Simulation summary

r2SCAN ΔSCF on r2SCAN+rVV10 geometries predicts that a Cl atom (in C3H7Cl2Si; bonded to Si; accepting an H bond from O; one of 2 alike) of the adsorbed product of the step O-H* + Si(nPr)Cl3 → O-Si(nPr)Cl2* + HCl on OH-terminated α-cristobalite SiO2(101) bearing 4.9 single Si–OH groups per square nanometer (surface coverage 0.61 nm⁻²) (remark: not checked against measurements; the product may have lower forms) has a core-level Cl 2p3/2 binding-energy shift (relative to Cl bonded to Si in gaseous Si(nPr)Cl3) of -0.39 eV, an initial-state part of the Cl 2p3/2 shift (relative to Cl bonded to Si in gaseous Si(nPr)Cl3) of 0.26 eV and a final-state (screening) part of the Cl 2p3/2 shift (relative to Cl bonded to Si in gaseous Si(nPr)Cl3) of -0.65 eV.
r2SCAN ΔSCF on r2SCAN+rVV10 geometries gives a Cl atom (bonded to Si; one of 2 alike) of intact adsorbed SiHCl3 on a-Al2O3 (7.2 OH/nm²) (surface coverage 0.90 nm⁻²) (remark: not checked against measurements; one small patch, and a learned potential made the glass; the surface is metastable, as it has a lower form; at best metastable, as a reacted form is lower; a bond of the surface opens) a Cl 2p3/2 binding energy shift relative to Cl bonded to Si in gas-phase SiHCl3 of -1.76 eV, an initial-state contribution to the Cl 2p3/2 core-level shift relative to Cl bonded to Si in gas-phase SiHCl3 of -0.85 eV and a Cl 2p3/2 BE shift due to final-state effects, referenced to Cl bound to Si in SiHCl3 vapor of -0.91 eV.
r2SCAN ΔSCF on r2SCAN+rVV10 geometries predicts that a Cl atom (bonded to Ti; accepting 3 H bonds from O; one of 3 alike) of intact adsorbed TiCl4 on amorphous HfO2 with 6.7 OH per nm² (coverage 0.84 per nm²) (remark: not checked against measurements; one small patch, and a learned potential made the glass; a bond of the surface opens) has a Cl 2p3/2 binding energy shift relative to Cl bonded to Ti in gas-phase TiCl4 of -3.19 eV, an initial-state contribution to the Cl 2p3/2 core-level shift relative to Cl bonded to Ti in gas-phase TiCl4 of -2.18 eV and a Cl 2p3/2 BE shift due to final-state effects, referenced to Cl bound to Ti in TiCl4 vapor of -1.01 eV.